DFT results

a Ga vacancy with added 3 H near the interface of Al2O3 on As-terminated In0.5Ga0.5As(001) (5.4 Å inside the In0.5Ga0.5As from interface 1, where its top As-terminated (001) surface meets Al2O3) was studied in HISS (remark: one site in one model; one charge is only metastable; the same calculation in HSE06 missed its lab check), where its energy of the +2/0 transition level relative to the valence-band edge of In0.5Ga0.5As equals -0.10 eV and its energy of the +1/0 transition level relative to the valence-band edge of In0.5Ga0.5As equals -0.47 eV.
an In-vacancy defect near the interface of pseudomorphically strained In0.5Ga0.5As on InP(001) (0.8 Å deep in InP from interface 1, site coordinated by 2 As and 2 P) was studied in HSE06 hybrid DFT (remark: one site in one model; one charge is only metastable; the defect moves or rebonds away from this site; a broken-symmetry spin state; this method missed its lab check), where its energy of the 0/-1 transition level relative to the valence-band edge of In0.5Ga0.5As equals 0.58 eV, its (0/-1) charge transition level below the CBM of In0.5Ga0.5As equals -0.07 eV, its energy of the 0/-1 transition level relative to the valence-band edge of InP equals 1.05 eV and its (0/-1) charge transition level below the CBM of InP equals 0.27 eV.